DFT results

TASK gives interstitial H near the interface of Si4O5N2 on Si(001) (1.3 Å into the Si from interface 1, bonded to 1 Si at charge +1, bonded to 1 Si at charge -1) (remark: one site in one model; a metastable level in HSE06; includes a wider rearrangement of the stack; a lower state of another sort isn't counted; its depth differs with its charge; the same calculation in HSE06 missed its lab check) a transition level above valence band of Si (+1/0) of 0.64 eV.

HISS gives interstitial H near the interface of HfO2/SiO2 on Si(110) (2.7 Å into the amorphous SiO2 from interface 3, the second interface of SiO2 with HfO2, bonded to 1 O at charge +1, bonded to 1 Hf at charge -1) (remark: one site in one model; its depth differs with its charge; the same calculation in HSE06 missed its lab check) a transition level above valence band of Si (+1/-1) of 1.25 eV.

DFT-HSE06 gives a Si vacancy near the interface of SiO2 on Si(001) under 1.5% biaxial tension (7.6 Å from interface 1 into the Si, bonded to 4 Si atoms) (remark: one site in one model; one charge is only metastable; the defect moves or rebonds away from this site; this method missed its lab check) a transition level above valence band of Si (-1/-2) of 0.94 eV, a transition level below conduction band of Si (-1/-2) of -0.07 eV, a transition level above valence band of amorphous SiO2 (-1/-2) of 4.44 eV and a transition level below conduction band of amorphous SiO2 (-1/-2) of 3.03 eV.

HISS gives an interstitial H atom near the interface of a HfO2 layer on Si(001) (0.9 Å into the Si from interface 1, the upper (001) face of Si against HfO2, bonded to 1 O at charge +1, bonded to 1 Si at charge -1) (remark: one site in one model; its depth differs with its charge; the same calculation in HSE06 missed its lab check) a transition level above valence band of Si (+1/-1) of 0.91 eV.

TASK gives Si dangling bond back-bonded to two Si and one O near the Al2O3/Si(001) interface (at a depth of 0.6 Å in Si, measured from interface 2 between its lower (001) face and Al2O3) (remark: one site in one model; the same calculation in HSE06 failed its lab check) a transition level above valence band of Si (+1/0) of 0.02 eV and a transition level above valence band of Si (0/-1) of 0.23 eV.

DFT-HSE06 gives an O vacancy near the interface of Si2N2O on Si(001) (2.8 Å into the amorphous Si2N2O from interface 2, at a site bonded to 2 Si) (remark: one site in one model; a metastable level; this method missed its lab check) a transition level above valence band of Si (+2/+1) of 0.70 eV, a transition level below conduction band of Si (+2/+1) of 0.43 eV, a transition level above valence band of amorphous Si2N2O (+2/+1) of 2.38 eV and a transition level below conduction band of amorphous Si2N2O (+2/+1) of 2.63 eV.

TASK predicts that an N dangling bond bonded to two Si, close to the interface of Si3N4 on (111) Si (0.8 Å from interface 1 on the amorphous Si3N4 side) (remark: one site in one model; one charge is only metastable; a nearby site is lower; a lower state of another sort isn't counted; the same calculation in HSE06 missed its lab check) has a transition level above valence band of Si (+1/0) of -1.86 eV.

HISS gives a Si dangling bond (backed by two Si and one O) near the interface of ZrO2/SiO2 on Si(001) (0.6 Å into the Si from interface 1, the upper (001) face of Si against SiO2) (remark: one site in one model; the same calculation in HSE06 failed its lab check) a transition level above valence band of Si (+1/0) of 0.51 eV.

DFT-r2SCAN gives an O vacancy near the interface of Hf0.5Zr0.5O2/SiO2 on the (001) surface of Si (1.7 Å into the amorphous SiO2 from interface 3, the second interface of SiO2 with Hf0.5Zr0.5O2, at a site bonded to 2 Si) (remark: one site in one model; one charge is only metastable; the same calculation in HSE06 missed its lab check) a transition level above valence band of Si (+1/0) of -1.21 eV.